Within r²SCAN, monoclinic GaBa3N3 in C2/m is found to have a volume of 19.9 Å³ per atom. Within r²SCAN, tetragonal AlZn2NaTe4 in I-4 is found to have a volume of 31.2 Å³ per atom.